Simulation summary

formula; space group; system; method; remark; result
tetragonal Ag6AuPd; P4/mmm; -2.4% biaxial strain parallel to (001), zero out-of-plane strain; vdW-DF-cx; -; density of states within about 0.2 eV of the Fermi energy 0.208 states/eV per atom
Sr2NbTiO6; P4/mmm; -; RPBE; -; density of states within about 0.2 eV of the Fermi energy 0.209 states/eV per atom
half-Heusler IrMnSb; -; +2.25% (111) biaxial strain; PBE; -; "density of states within about 0.2 eV of the Fermi energy 0.601 states/eV per atom; average band velocity magnitude at EF 4.171 10⁵ m/s; DOS spin polarization near EF 18.50 %; largest single-site spin moment (m_max) 4.009 μ_B; E(ε) − E(0) 10.74 meV/atom; mean in-plane normal stress in the tension-positive convention 3.901 GPa"
tetragonal ordered Mg0.5Zn0.5Cu3; P4/mmm; +1.6% (110) biaxial strain; PBEsol+D3(BJ); -; density of states within about 0.2 eV of the Fermi energy 0.294 states/eV per atom
orthorhombic MoNb3Ru4; Pmmm; -; PBEsol; -; density of states within about 0.2 eV of the Fermi energy 1.214 states/eV per atom
FeNiB2; Pmc21; -; WC; doubtful: the average over energy may be far from the value at the Fermi level itself, and can even change the other way; density of states within about 0.2 eV of the Fermi energy 0.319 states/eV per atom
Ti2SiTe6; C2/m; -1% biaxial strain in the (001) plane; r2SCAN+rVV10; -; density of states within about 0.2 eV of the Fermi energy 0.409 states/eV per atom
hexagonal Ag3Au3Ga2; P-6m2; in the Au3Ag3Sn2 lattice; PBE+D3; -; density of states within about 0.2 eV of the Fermi energy 0.403 states/eV per atom